| compound | case | method | smallest bond length between H of the adsorbate and Rh of the surface [Å] | smallest bond length between H of the adsorbate and Al of the surface [Å] |
|---|---|---|---|---|
| H adatom on Al/Rh-terminated RhAl(110) with 3.0 PF3 per nm² preadsorbed | 1.01 nm² of surface per periodic cell | rev-vdW-DF2 | 1.85 | 1.99 |